Calculated properties

At the PBEsol on rescaled r²SCAN geometries level, a suspended (010)-oriented film, 2.25 nm in thickness, of titanium disilicide (Cmcm, No. 63) (16-atomic-layer slab, both surfaces Si-terminated, unrelaxed spacing of 1.99 Å to the subsurface Ti layer, T = 300 K, transport along [100]) (remark: not checked against measurements) shows a conductance per unit width in the ballistic limit of 13.0 G₀/nm, an area-normalized ballistic conductance of 0.448 ×10¹⁵ S/m², a ratio of ballistic conductance per cross-sectional area to that of the bulk of 1.18 and a σ/σ_bulk (same constant τ) of 1.11. At the PBEsol level, a suspended (100)-oriented film, 0.69 nm in thickness, of nickel (Fm-3m, No. 225) (4 atomic layers thick, [011] transport direction, T = 300 K) (remark: not checked against measurements) shows a ballistic conductance per unit width for a Fermi level shift of -0.2 eV of 15.3 G₀/nm, a ballistic conductance per unit width for a Fermi level shift of -0.1 eV of 16.5 G₀/nm, a ballistic conductance per unit width for a Fermi level shift of +0.1 eV of 13.7 G₀/nm and a ballistic conductance per unit width for a Fermi level shift of +0.2 eV of 13.0 G₀/nm. According to RPBE on rescaled r²SCAN geometries, a suspended (110)-oriented film, 1.14 nm in thickness, of copper (Fm-3m, No. 225) (slab of 9 atomic layers, ordered Cl adlayer (5.5 atoms/nm²) on the top surface, 300 K, transport along [1-10]) (remark: not checked against measurements) has a conductance per unit width in the ballistic limit of 13.2 G₀/nm, an area-normalized ballistic conductance of 0.873 ×10¹⁵ S/m², a ratio of ballistic conductance per cross-sectional area to that of the bulk of 0.780, a σ/σ_bulk (same constant τ) of 0.581 and a ballistic conductance ratio G/G_clean (same crystallographic direction) of 0.763. At the PBEsol on rescaled r²SCAN geometries level, a free-standing 3.11 nm thick (110) film of CuAl2 (I4/mcm) (29 atomic layers, both faces Al-terminated and cut 1.35 Å above the next Al layer, with 4.9 H atoms/nm² adsorbed in an ordered layer on the top face, 300 K, current along [1-1-1]) (remark: not checked against measurements) shows a ballistic conductance per unit width for a Fermi level shift of -0.2 eV of 28.3 G₀/nm, a ballistic conductance per unit width for a Fermi level shift of -0.1 eV of 28.9 G₀/nm, a ballistic conductance per unit width for a Fermi level shift of +0.1 eV of 26.7 G₀/nm and a ballistic conductance per unit width for a Fermi level shift of +0.2 eV of 26.6 G₀/nm. According to r2SCAN, a suspended (0001)-oriented film, 0.71 nm in thickness, of tungsten carbide (P-6m2, No. 187) (5-atomic-layer slab, W termination on both surfaces, ordered Cl overlayer adsorbed on the upper one at a coverage of 6.8 atoms/nm², 300 K, current ∥ [1-100]) (remark: not checked against measurements; the adsorbed atoms are so close that they probably repel and overlap) has a ballistic conductance per unit width for a Fermi level shift of -0.2 eV of 4.17 G₀/nm, a ballistic conductance per unit width for a Fermi level shift of -0.1 eV of 4.42 G₀/nm, a ballistic conductance per unit width for a Fermi level shift of +0.1 eV of 4.81 G₀/nm and a ballistic conductance per unit width for a Fermi level shift of +0.2 eV of 4.55 G₀/nm. According to PBEsol on rescaled r²SCAN geometries, a suspended (100)-oriented film, 1.18 nm in thickness, of ScAl (Pm-3m, No. 221) (7 atomic layers, Al-terminated on both sides, T = 300 K, transport along [011]) (remark: not checked against measurements) has a ballistic conductance per unit width for a Fermi level shift of -0.2 eV of 7.49 G₀/nm, a ballistic conductance per unit width for a Fermi level shift of -0.1 eV of 6.59 G₀/nm, a ballistic conductance per unit width for a Fermi level shift of +0.1 eV of 5.95 G₀/nm and a ballistic conductance per unit width for a Fermi level shift of +0.2 eV of 5.44 G₀/nm. At the RPBE on rescaled PBEsol geometries level, a suspended (0001)-oriented film, 3.96 nm in thickness, of cobalt (P63/mmc, No. 194) (20 atomic layers thick, [11-20] transport direction, T = 300 K) (remark: not checked against measurements) shows a ballistic conductance per unit width for a Fermi level shift of -0.2 eV of 52.9 G₀/nm, a ballistic conductance per unit width for a Fermi level shift of -0.1 eV of 54.7 G₀/nm, a ballistic conductance per unit width for a Fermi level shift of +0.1 eV of 57.5 G₀/nm and a ballistic conductance per unit width for a Fermi level shift of +0.2 eV of 60.4 G₀/nm. According to r2SCAN, a suspended (001)-oriented film, 0.55 nm in thickness, of hafnium disilicide (Cmcm, No. 63) (3 atomic layers thick, [1-10] transport direction, T = 300 K) (remark: not checked against measurements) has a conductance per unit width in the ballistic limit of 4.03 G₀/nm, an area-normalized ballistic conductance of 0.572 ×10¹⁵ S/m², a ratio of ballistic conductance per cross-sectional area to that of the bulk of 2.35 and a σ/σ_bulk (same constant τ) of 3.08. At the r2SCAN level, a suspended (112)-oriented film, 1.09 nm in thickness, of niobium phosphide (I41md, No. 109) (asymmetric slab of 10 atomic layers, ordered O adlayer of 3.4 atoms/nm² on the Nb-terminated top surface, T = 300 K, transport along [1-10]) (remark: not checked against measurements) shows a conductance per unit width in the ballistic limit of 1.97 G₀/nm, an area-normalized ballistic conductance of 0.139 ×10¹⁵ S/m², a ratio of ballistic conductance per cross-sectional area to that of the bulk of 2.11 and a σ/σ_bulk (same constant τ) of 0.639. At the PBEsol + non-self-consistent spin-orbit coupling on rescaled r²SCAN geometries level, a suspended (110)-oriented film, 1.86 nm in thickness, of ruthenium monosilicide (Pm-3m, No. 221) (9 atomic layers thick, [1-10] transport direction, T = 300 K) (remark: not checked against measurements) shows a conductance per unit width in the ballistic limit of 9.97 G₀/nm, an area-normalized ballistic conductance of 0.417 ×10¹⁵ S/m², a ratio of ballistic conductance per cross-sectional area to that of the bulk of 0.968 and a σ/σ_bulk (same constant τ) of 0.662. According to PBEsol on rescaled r²SCAN geometries, a free-standing 5 nm thick (111) film of Au (Fm-3m) (21 atomic layers, 300 K, current along [10-1]) (remark: not checked against measurements) has a conductance per unit width in the ballistic limit of 58.0 G₀/nm, an area-normalized ballistic conductance of 0.908 ×10¹⁵ S/m², a ratio of ballistic conductance per cross-sectional area to that of the bulk of 0.989 and a σ/σ_bulk (same constant τ) of 0.942. At the RPBE on rescaled r²SCAN geometries level, a suspended (101)-oriented film, 2.88 nm in thickness, of titanium trialuminide (I4/mmm, No. 139) (D022, 33 layers thick, both faces Al-terminated, termination plane 0.87 Å over the next Al layer, T = 300 K, conduction along [1-1-1]) (remark: not checked against measurements) shows a ballistic conductance per unit width for a Fermi level shift of -0.2 eV of 19.2 G₀/nm, a ballistic conductance per unit width for a Fermi level shift of -0.1 eV of 17.3 G₀/nm, a ballistic conductance per unit width for a Fermi level shift of +0.1 eV of 13.5 G₀/nm and a ballistic conductance per unit width for a Fermi level shift of +0.2 eV of 11.1 G₀/nm. At the PBEsol on rescaled r²SCAN geometries level, a free-standing 0.39 nm thick (111) film of HfN (Fm-3m) (3 atomic layers, both faces Hf-terminated, 300 K, current along [1-21]) (remark: not checked against measurements) shows a conductance per unit width in the ballistic limit of 7.27 G₀/nm, an area-normalized ballistic conductance of 1.45 ×10¹⁵ S/m², a ratio of ballistic conductance per cross-sectional area to that of the bulk of 1.23, a σ/σ_bulk (same constant τ) of 0.503 and a G↑/(G↑ + G↓) in the ballistic limit (↑ = majority spin) of 41 %. At the PBEsol + non-self-consistent spin-orbit coupling on rescaled r²SCAN geometries level, a suspended (100)-oriented film, 0.69 nm in thickness, of niobium arsenide (I41md, No. 109) (slab of 4 atomic layers, ordered O adlayer (2.4 atoms/nm²) on the top surface, 300 K, transport along [001]) (remark: not checked against measurements; a slightly lower magnetic state may exist) shows a ballistic conductance per unit width for a Fermi level shift of -0.2 eV of 1.11 G₀/nm, a ballistic conductance per unit width for a Fermi level shift of -0.1 eV of 1.01 G₀/nm, a ballistic conductance per unit width for a Fermi level shift of +0.1 eV of 1.45 G₀/nm and a ballistic conductance per unit width for a Fermi level shift of +0.2 eV of 1.82 G₀/nm. According to RPBE on rescaled r²SCAN geometries, a free-standing 1.86 nm thick (101) film of Ru2Al3 (I4/mmm) (31 atomic layers, both faces Al-terminated and cut 0.58 Å above the next Al layer, 300 K, current along [010]) (remark: not checked against measurements) has a conductance per unit width in the ballistic limit of 12.3 G₀/nm, an area-normalized ballistic conductance of 0.505 ×10¹⁵ S/m², a ratio of ballistic conductance per cross-sectional area to that of the bulk of 1.06 and a σ/σ_bulk (same constant τ) of 0.729. At the RPBE on rescaled r²SCAN geometries level, a suspended (0001)-oriented film, 0.5 nm in thickness, of Cu2Al3 (P-3m1, No. 164) (5-atomic-layer slab, both surfaces Al-terminated, unrelaxed spacing of 0.95 Å to the subsurface Cu layer, T = 300 K, transport along [1-100]) (remark: not checked against measurements) shows a ballistic conductance per unit width for a Fermi level shift of -0.2 eV of 7.11 G₀/nm, a ballistic conductance per unit width for a Fermi level shift of -0.1 eV of 7.08 G₀/nm, a ballistic conductance per unit width for a Fermi level shift of +0.1 eV of 5.78 G₀/nm and a ballistic conductance per unit width for a Fermi level shift of +0.2 eV of 5.47 G₀/nm. At the RPBE on rescaled r²SCAN geometries level, a suspended (101)-oriented film, 1.65 nm in thickness, of diplatinum silicide (I4/mmm, No. 139) (15-atomic-layer slab, both surfaces Pt-terminated, unrelaxed spacing of 0.82 Å to the subsurface Si layer, T = 300 K, transport along [010]) (remark: not checked against measurements) shows a conductance per unit width in the ballistic limit of 9.83 G₀/nm, an area-normalized ballistic conductance of 0.457 ×10¹⁵ S/m², a ratio of ballistic conductance per cross-sectional area to that of the bulk of 0.936 and a σ/σ_bulk (same constant τ) of 0.729. According to PBEsol on rescaled r²SCAN geometries, a suspended (10-10)-oriented film, 0.46 nm in thickness, of Al3Ir (P63/mmc, No. 194) (4 atomic layers, Al-terminated on both sides, T = 300 K, transport along [1-210]) (remark: not checked against measurements; partly reconstructed from the ideal cut) has a conductance per unit width in the ballistic limit of 3.57 G₀/nm, an area-normalized ballistic conductance of 0.598 ×10¹⁵ S/m², a ratio of ballistic conductance per cross-sectional area to that of the bulk of 2.23 and a σ/σ_bulk (same constant τ) of 2.23. At the PBEsol + non-self-consistent spin-orbit coupling on rescaled r²SCAN geometries level, a suspended (001)-oriented film, 0.57 nm in thickness, of tantalum phosphide (I41md, No. 109) (4 atomic layers thick, inequivalent surfaces, Ta-terminated top covered by an ordered oxygen overlayer at 9 atoms nm⁻², T = 300 K, current ∥ the more conductive in-plane ⟨100⟩ axis) (remark: not checked against measurements) shows a conductance per unit width in the ballistic limit of 4.19 G₀/nm, an area-normalized ballistic conductance of 0.573 ×10¹⁵ S/m², a ratio of ballistic conductance per cross-sectional area to that of the bulk of 16.0 and a σ/σ_bulk (same constant τ) of 21.4. According to PBEsol on rescaled r²SCAN geometries, a suspended (112)-oriented film, 0.7 nm in thickness, of Al3Hf (I4/mmm, No. 139) (D0₂₂ structure, 3 atomic layers, 300 K, current along [1-10]) (remark: not checked against measurements) has a ballistic conductance per unit width for a Fermi level shift of -0.2 eV of 4.59 G₀/nm, a ballistic conductance per unit width for a Fermi level shift of -0.1 eV of 4.70 G₀/nm, a ballistic conductance per unit width for a Fermi level shift of +0.1 eV of 4.16 G₀/nm and a ballistic conductance per unit width for a Fermi level shift of +0.2 eV of 3.58 G₀/nm. At the PBEsol + non-self-consistent spin-orbit coupling on rescaled r²SCAN geometries level, a suspended (110)-oriented film, 0.61 nm in thickness, of Mo3Al (Pm-3n, No. 223) (7-atomic-layer slab, both surfaces Mo-terminated, unrelaxed spacing of 0.87 Å to the subsurface Al layer, T = 300 K, transport along [001]) (remark: not checked against measurements; functionals differ widely on its moments) shows a conductance per unit width in the ballistic limit of 8.04 G₀/nm, an area-normalized ballistic conductance of 1.02 ×10¹⁵ S/m², a ratio of ballistic conductance per cross-sectional area to that of the bulk of 1.85 and a σ/σ_bulk (same constant τ) of 1.25. At the r2SCAN level, a suspended (010)-oriented film, 1.38 nm in thickness, of palladium monosilicide (Pnma, No. 62) (8 atomic layers thick, [100] transport direction, T = 300 K) (remark: not checked against measurements) shows a conductance per unit width in the ballistic limit of 8.70 G₀/nm, an area-normalized ballistic conductance of 0.489 ×10¹⁵ S/m², a ratio of ballistic conductance per cross-sectional area to that of the bulk of 0.808 and a σ/σ_bulk (same constant τ) of 0.498. At the PBEsol on rescaled r²SCAN geometries level, a free-standing 1.28 nm thick (001) film of RhSi (Pnma) (16 atomic layers, both faces Si-terminated and cut 0.93 Å above the next Rh layer, 300 K, current along [010]) (remark: not checked against measurements) shows a conductance per unit width in the ballistic limit of 8.50 G₀/nm, an area-normalized ballistic conductance of 0.518 ×10¹⁵ S/m², a ratio of ballistic conductance per cross-sectional area to that of the bulk of 1.36 and a σ/σ_bulk (same constant τ) of 1.22. According to r2SCAN, a suspended (100)-oriented film, 0.22 nm in thickness, of tantalum carbide (Fm-3m, No. 225) (1 monolayer, 300 K, transport along [001]) (remark: not checked against measurements; magnetic here, unlike the bulk, perhaps spuriously) has a conductance per unit width in the ballistic limit of 1.21 G₀/nm, an area-normalized ballistic conductance of 0.418 ×10¹⁵ S/m², a ratio of ballistic conductance per cross-sectional area to that of the bulk of 0.444, a σ/σ_bulk (same constant τ) of 0.214 and a G↑/(G↑ + G↓) in the ballistic limit (↑ = majority spin) of 86 %.